B2GP-PLYP-D3(BJ)//ωB97X-D3(BJ) gives the gas-phase DEA reaction SiCl2Br + e⁻ → SiCl2 + Br⁻ (remark: not checked against measurements) a thermochemical threshold energy at 0 K of -1.07 eV.
rev-vdW-DF2 gives HI adsorbed on bare Ru(0001) (coverage 0.99 per nm², intact) (remark: at best metastable, as a reacted form is lower in r2SCAN+rVV10) a shortest bond from adsorbate I to surface Ru of 2.68 Å.